formula, space group, method, remark, total energy with respect to the P-4m2 structure [meV/atom]
ordered CdS0.5Se0.5, No. 156, r²SCAN, -, 0.58
ordered Ga0.5Al0.5Sb, No. 160, B3PW91, doubtful: it includes the strain energy of another functional's geometry, -3.51
ordered Mg0.5Cd0.5S, No. 160, PBEsol, -, 1.96
ordered Ga0.5Al0.5P, No. 122, PET-OMAD-S (machine-learned potential), -, -0.03